Simulation summary

Task: estimate the SCAN result for Mo₂ZnC [P-6m2].
Answer: calculated band-gap energy 0.00 eV

Q: What does HSE06+D3(BJ) give for NbSnS₂Se₂ [P-6m2]?
A: The calculated band-gap energy is 0.00 eV.